Calculated properties

PET-OMat-S (machine-learned potential) gives monoclinic SnGeSi [Cm] (+1.6% biaxial strain in the (100) plane) a total energy per atom referenced to zero strain of 4.166 meV per atom and a mean in-plane stress σ∥ (positive = tensile) of 1.585 GPa.
r2SCAN meta-GGA predicts that trigonal SnSi5C6 [P3m1] (+1.5% biaxial strain in the (10-10) plane) has a total energy per atom referenced to zero strain of 7.792 meV per atom and a mean in-plane stress σ∥ (positive = tensile) of 7.334 GPa.
CHGNet 0.3.0 (machine-learned potential) gives TaNbS2F4 [P4/mmm] (-1% uniaxial strain along [100]) a total energy per atom referenced to zero strain of 1.810 meV per atom and a tension-positive uniaxial stress of -2.627 GPa.
MACE-MPA-0 (machine-learned potential) gives tetragonal GdCo2Si2 [I4/mmm] (-2.4% uniaxial strain along [001]) a total energy per atom referenced to zero strain of 3.652 meV per atom and a tension-positive uniaxial stress of -3.279 GPa.
GFN1-xTB (tight binding) gives indium nitride (InN) (-4.5% biaxial strain in the (10-10) plane) a total energy per atom referenced to zero strain of 28.87 meV per atom and a mean in-plane stress σ∥ (positive = tensile) of -6.036 GPa.
r2SCAN meta-GGA gives hexagonal NaBeSb [P6_3/mmc] (-2.4% biaxial strain in the (0001) plane, other dimensions held) a total energy per atom referenced to zero strain of 15.06 meV per atom and a mean in-plane stress σ∥ (positive = tensile) of -4.373 GPa.
DFT (PBEsol) predicts that rhombohedral SnGeSTe [R3m] (-2.4% biaxial strain in the (0001) plane) has a total energy per atom referenced to zero strain of 8.719 meV per atom and a mean in-plane stress σ∥ (positive = tensile) of -2.289 GPa.
PW91 predicts that monoclinic MgZnO2 [Cm] (+4.5% uniaxial strain along [001]) (remark: doubtful: it includes the strain energy of another functional's geometry) has a total energy per atom referenced to zero strain of 8.698 meV per atom.